Within PET-MAD-S 1.6 (machine-learned potential), cubic NaAgO (F$\bar{4}$3m) ((001) biaxial strain, ε = -1%) is found to have a lowest zone-centre optic mode frequency (negative when imaginary) of 138.9 cm^-1.
Within MACE-MPA-0 (machine-learned potential), monoclinic In$_2$GaAlO$_6$ (Cm) is found to have a lowest zone-centre optic mode frequency (negative when imaginary) of 71.52 cm^-1.